Calculated properties

DD-RSH-CAM gives La_Mo in molybdenite (MoS2) (space group P63/mmc, #194) (remark: not converged with the cell's size; less sure for a partly filled d or f shell; a charge may not be stable; this method missed its lab check) a (2−/3−) level relative to the valence band maximum of 1.38 eV and a (2−/3−) level's depth below the conduction band minimum of 0.08 eV.
HSE predicts that Ta on W's site beside a vacancy of Se in free-standing monolayer 2H-WSe2 (remark: such values missed their lab check) has a (0/−) level relative to the valence band maximum of 0.55 eV, a (0/−) level's depth below the conduction band minimum of 1.52 eV and a CTL (0/-1) w.r.t. vacuum of -4.92 eV.
HSE predicts that Sb-doped puckered GeSe monolayer, Sb on the Ge sublattice, free-standing (remark: one charge is never the lowest in HSE06 (negative U); such values missed their lab check) has a (+/0) level relative to the valence band maximum of 1.08 eV, a (+/0) level's depth below the conduction band minimum of 0.82 eV, a CTL (+1/0) w.r.t. vacuum of -4.03 eV, a (0/−) level relative to the valence band maximum of 1.00 eV, a (0/−) level's depth below the conduction band minimum of 0.91 eV and a CTL (0/-1) w.r.t. vacuum of -4.12 eV.
r2SCAN with HSE06 band edges predicts that H_C in beta-SiC has a (+/0) level relative to the valence band maximum of 2.09 eV and a (+/0) level's depth below the conduction band minimum of 0.14 eV.
r2SCAN+rVV10 with HSE06 band edges gives Hf on Mo's site in 2H-MoTe2 (space group P63/mmc) (remark: spin-orbit coupling matters here, and is left out; less sure for a partly filled d or f shell) a (0/−) level relative to the valence band maximum of 0.41 eV, a (0/−) level's depth below the conduction band minimum of 0.78 eV, a (−/2−) level relative to the valence band maximum of 0.70 eV and a (−/2−) level's depth below the conduction band minimum of 0.49 eV.
HSE gives As_O in β-Ga2O3 (space group C2/m, #12) (O site type: 3 × Ga at mean 1.87 Å, spin polarization 1 μB at q = +2 and 0 μB at q = +1, metastable minimum used for q = +2) (remark: one charge is never the lowest (negative U)) a (2+/+) level relative to the valence band maximum of 1.24 eV and a (2+/+) level's depth below the conduction band minimum of 2.97 eV.
r²SCAN gives Y_Si in zinc-blende SiGe (ordered alloy, lowest-energy configuration for each charge state) (remark: not checked against measurements) a (0/−) level relative to the valence band maximum of 0.23 eV, a pressure coefficient of ε(0/-1) − E_V of -27 meV/GPa and a rate of change with pressure of E_C − E_T for the (0/-1) level of 9 meV/GPa.
G₀W₀@r2SCAN + r2SCAN relaxation energies gives interstitial Si in HfZrO4 (space group P21) (an ordered alloy) (remark: a lower state may be missing; the host's gap may be too narrow; the guest may have taken a host atom's site; not converged with the cell's size; not checked against measurements) a (2−/4−) level relative to the valence band maximum of 5.17 eV.
HSE gives O_P in InP (net spin moment: 0 μB for charge +1, 1 μB for charge 0) a (+/0) level relative to the valence band maximum of 1.14 eV and a (+/0) level's depth below the conduction band minimum of 0.21 eV.
DD-RSH-CAM gives Li_Zn in ZnSe (remark: this method missed its lab check) a (+/−) level relative to the valence band maximum of 0.21 eV and a (+/−) level's depth below the conduction band minimum of 2.87 eV.
DD-RSH-CAM gives As_Ga in GaAl7N8 (space group Cm, #8) (ordered phase of the alloy) a (2+/0) level relative to the valence band maximum of 3.90 eV, a (2+/0) level's depth below the conduction band minimum of 2.09 eV, a (0/2−) level relative to the valence band maximum of 5.14 eV and a (0/2−) level's depth below the conduction band minimum of 0.85 eV.
DD-RSH-CAM gives Pt_Zr in ZrO2 (space group P42/nmc, #137) (remark: spin-orbit coupling matters here, and is left out; less sure for a partly filled d or f shell; an unsure finite-size correction; the carriers may be the host's own; a charge may not be stable) a (6+/5+) level relative to the valence band maximum of 0.98 eV and a (6+/5+) level's depth below the conduction band minimum of 5.69 eV.
HSE gives Si on Dy's site in Dy2O3 (space group Ia-3) (on the 24d site with 6 O neighbours at a mean 2.28 Å) (remark: the host's gap may be too narrow; this method missed its lab check; 4f levels left out) a (+/0) level relative to the valence band maximum of 4.85 eV and a (+/0) level's depth below the conduction band minimum of 0.62 eV.
HSE predicts that Ru_Ga in GaAs (net spin moment: 0 μB for charge +1, 1 μB for charge 0) has a (+/0) level relative to the valence band maximum of 0.60 eV and a (+/0) level's depth below the conduction band minimum of 0.75 eV.
HSE gives interstitial oxygen in amorphous gallium zinc oxide (Ga:Zn = 1:2) (at a site where it rests at charge 0 as a peroxide ion, with O bonded to Zn at 1.97 Å, Zn at 2.04 Å, Zn at 2.20 Å, and O bonded to Zn at 2.01 Å, Ga at 2.20 Å, Zn at 2.50 Å) (remark: a learned potential made the glass; not checked against measurements, and a related check on crystals missed; one site in one model; includes a lasting rearrangement of the glass) a (0/2−) level relative to the valence band maximum of 1.88 eV.
HSE predicts that Sn_Y in beta-YF3 (remark: the carriers may be the host's own; a charge may not be stable; the host's gap may be too narrow; this method missed its lab check) has a (−/2−) level relative to the valence band maximum of 9.19 eV, a (−/2−) level's depth below the conduction band minimum of 1.08 eV, a (2−/3−) level relative to the valence band maximum of 9.59 eV and a (2−/3−) level's depth below the conduction band minimum of 0.67 eV.
r2SCAN with HSE06 band edges + a polaron self-interaction correction gives Ca_In in InAl7N8 (space group Cm, #8) (ordered phase of the alloy) (remark: the host's gap may be too narrow; this method missed its lab check) a (0/−) level relative to the valence band maximum of 1.52 eV and a (0/−) level's depth below the conduction band minimum of 3.01 eV.
HSE predicts that Pd_Ga in GaN (net spin moment: 3 μB for charge 0, 2 μB for charge -1) has a (0/−) level relative to the valence band maximum of 2.02 eV and a (0/−) level's depth below the conduction band minimum of 1.19 eV.
HSE06 on r2SCAN geometries gives an excess Cu atom dissolved in fluorosilicate glass (SiOF) at 7% F (averaged over the lowest-energy site in each cell) (remark: not checked against measurements; the glass is a bond-switching model) a (2+/+) level relative to the valence band maximum of 0.95 eV and a (+/−) level relative to the valence band maximum of 5.56 eV.
HSE gives Si_Te in paratellurite (TeO2) (remark: the host's gap may be too narrow) a (0/2−) level relative to the valence band maximum of 3.15 eV and a (0/2−) level's depth below the conduction band minimum of 1.05 eV.
HISS gives Pd_Si in beta-Si3N4 (net spin moment: 2 μB for charge -2, 1 μB for charge -3) (remark: this method missed its lab check) a (2−/3−) level relative to the valence band maximum of 4.75 eV and a (2−/3−) level's depth below the conduction band minimum of 1.88 eV.
r²SCAN gives the La_Hf–H_i complex in monoclinic HfO2 (space group P21/c, #14) (net spin moment: 0 μB for charge 0, 1 μB for charge -1) (remark: one charge is never the lowest (negative U); one charge would lose its carrier to a band; this method missed its lab check) a (0/−) level relative to the valence band maximum of 4.71 eV and a (0/−) level's depth below the conduction band minimum of -0.13 eV.
HSE gives a vanadium-for-Al substitution in alpha-Al2O3 (space group R-3c, #167) (remark: less sure for a partly filled d or f shell; the host's gap may be too narrow; this method missed its lab check) a (2+/+) level relative to the valence band maximum of 1.36 eV, a (2+/+) level's depth below the conduction band minimum of 6.75 eV, a (+/0) level relative to the valence band maximum of 2.67 eV, a (+/0) level's depth below the conduction band minimum of 5.44 eV, a (0/−) level relative to the valence band maximum of 5.09 eV and a (0/−) level's depth below the conduction band minimum of 3.02 eV.
HSE gives Co_i in anosovite-type Ta3N5 (remark: a lower state may be missing; less sure for a partly filled d or f shell; this method missed its lab check) a (2+/+) level relative to the valence band maximum of 1.67 eV and a (2+/+) level's depth below the conduction band minimum of 0.60 eV.